1. orthorhombic CrB (001), slab thickness = 11.6 Å: GGA-PBEsol (remark: doubtful: differences from other cells or methods may come from unequal k-meshes, smearings or other settings) largest on-site spin moment 1.062 μ_B